{"formula": "cubic V3Si", "xc": "LAK", "remark": "in its own antiferromagnetic order", "magnetic moment per atom [μB per atom]": 0.00}
{"formula": "face-centered cubic Ir", "xc": "OFR2", "magnetic moment per atom [μB per atom]": 0.00}
{"formula": "MnAl2O4 spinel", "sg": "Fd-3m", "xc": "PBE+D3", "remark": "D3 may have made this false; in its own antiferromagnetic order", "magnetic moment per atom [μB per atom]": 0.00}
{"formula": "TiRh", "sg": "P4/mmm", "xc": "r²SCAN+D3", "remark": "in its own antiferromagnetic order", "magnetic moment per atom [μB per atom]": 0.00}